Crystal & Space group & Case & Theory & Remark & Result \\
\hline
amorphous indium gallium zinc oxide with an atomic ratio of In:Ga:Zn = 1:3:6 & - & H atom (neighbours Zn at 1.75 Å (which has 3 O), In at 1.91 Å (5 O); nearest O at 2.40 and 2.52 Å) at an O vacancy holding two H (charge 0; as two H on metals; the missing O was bonded to 1 Ga and 3 Zn; nearest metals Ga at 1.6 Å, Zn at 2.1 Å, Zn at 2.2 Å, Zn at 2.7 Å and Zn at 3.4 Å) & HSE06 on r2SCAN geometries & such values missed their lab check, which had only other elements; a learned potential made the glass; the sign means little, as η is near 1 & quadrupole coupling C_Q of ²H 0.033 MHz; field-gradient asymmetry η 0.97 \\
bilayer of WSiGeN4 (N-Si-N-W-N-Ge-N from the bottom) on WSiGeN4 (N-Ge-N-W-N-Si-N from the bottom) in AbBcBbA BcCaCcB stacking & - & sites lettered from the bottom, anions in capitals & HSE06 on r2SCAN+rVV10 geometries & not checked against measurements & calculated band gap 2.06 eV \\
adsorbed Co monomer at a type-B step (triangular microfacet) on Mg(0001) & - & - & r2SCAN+rVV10 & this method missed its lab check on metal adatoms; one such structure, met by chance & adsorption energy from the free atom, once it has entered or rearranged the surface -3.689 eV \\
Cl on Se's site in free-standing monolayer InSe & - & - & r2SCAN+rVV10 & such values missed their lab check & transition level above valence band (+1/-1) 1.68 eV; transition level below conduction band (+1/-1) 0.39 eV; transition level relative to the vacuum level (+1/-1) -4.59 eV \\
aqueous reaction SiH(OH)$_{2}$-NHSiH$_{3}$ + H$_{3}$PO$_{4}$ + H$_{3}$O⁺ (Si–N cleavage, silicon nitride cluster model) & - & 3 further explicit waters, etchant at 1 mol/L, its parts already together, associative path & PBE0-D3(BJ)/SMD//B3LYP-D4 & this method missed its lab check; ωB97M-V's Si-N barriers are far below those from measured etch rates & Gibbs energy barrier at 25 °C (largest rise from the reactants or any minimum reached first) 18.7 kJ/mol; log10 of the Eyring rate per bond in s⁻¹ (25 °C, 1 mol/L of preassociated etchant) 9.5 \\
β-Si$_{3}$N$_{4}$(0001) with NH$_{2}$ and NH coverages of 6.0 and 6.0 nm⁻² & - & band of the Si-N stretch of NH2 bonded to Si (mixed with the motion of the slab's own bonds; 6 modes per cell) at the reacting site before the step N-MoF5* + N2H4 → N-MoF4(NHNH2)* + HF (earlier: MoF6 binds at N-H and loses F as HF; one surface proton had also moved), 1.5 nm² cell & rev-vdW-DF2 & such values missed their lab check in r2SCAN+rVV10; less sure, as it couples to atoms that were held & harmonic wavenumber (intensity-weighted mean) 844 cm-1 \\
a-SiO$_{2}$ (4.1 OH/nm²) & - & band of the Si-O stretch of O bonded to Hf and Si (mixed with the bend of OH bonded to Si; 2 modes per cell) at the reacting site before the step O-H* + O-Hf(NEtMe)3* → (O)2Hf(NEtMe)2* + HNEtMe (earlier: Hf(NEtMe)4 binds at O-H and loses NEtMe as HNEtMe), 1.5 nm² cell & r2SCAN+rVV10 & one small patch, and a learned potential made the glass & mean length of the stretching bonds 1.612 Å; Cartesian force constant between the bond's two atoms (along the bond) 26.2 eV/Å²; share of the named motion in the band 31 % \\
HCOOH* → HCO* + OH* step on chd-precovered Ru(10$\bar{1}$5) (1.2 chd nm⁻²) & - & 1.69 nm² cell, chd: 1,3-cyclohexadiene & optB88-vdW//rev-vdW-DF2 & the same calculation in rev-vdW-DF2 missed its lab check on clean surfaces' barriers & activation barrier from the adsorbed reactant 0.40 eV; reverse activation barrier from the separately adsorbed products 1.06 eV \\
zinc-blende SiGe & F-43m & Ta on Si's site, an ordered alloy, charge 0, spin 1/2, about D2d symmetry, nucleus: Si with 4 Ge at 2.39 to 2.40 Å, 7.87 Å from the atom with the most spin, mean of 8 alike & PBEsol on HSE06 geometries & - & net spin on the atom (in its Voronoi cell) 0.002 electrons \\
single arsenic vacancy near the interface of fully strained Al$_{0.25}$Ga$_{0.75}$As on (001)-oriented GaAs & - & 5.0 Å into the Al0.25Ga0.75As from interface 1, at a site bonded to 1 Al + 3 Ga & HISS & one site in one model; the same calculation in HSE06 missed its lab check & transition level above valence band of GaAs (+3/+1) 0.09 eV \\
amorphous In-Ga-Zn oxide (In:Ga:Zn = 1:1:4) & - & metal with a share of the trapped electrons at interstitial H (charge -1; with two electrons trapped on metals) & DFT (r2SCAN) & such values missed their lab check; a learned potential made the glass; most sites may ionize in a larger cell; some sites aren't minima in HSE06; some sites include a lasting rearrangement of the glass; most sites are probably less stable than at charge +1 & size of the quadrupole coupling C_Q of ⁷¹Ga (mean over 5 sites where that is Ga) 22.5 MHz; size of the quadrupole coupling C_Q of ⁷¹Ga (lowest of 5 sites where that is Ga) 9.7 MHz; size of the quadrupole coupling C_Q of ⁷¹Ga (highest of 5 sites where that is Ga) 35.9 MHz; scatter (1σ) of the size of the quadrupole coupling C_Q of ⁷¹Ga (over 5 sites where that is Ga) 10.0 MHz \\
Si(110) surface with its remaining dangling bonds terminated by H & - & reaction C2H4(g) → C2H4* (addition to dangling bonds; one C atom bonds to each site) at two top atoms that face each other across a trough (bare Si and bare Si), 1.25 nm² cell & r2SCAN+rVV10 & - & length of the new C-Si bond in the product (shorter of two) 1.93 Å; length of the new C-Si bond in the product (longer of two) 1.93 Å \\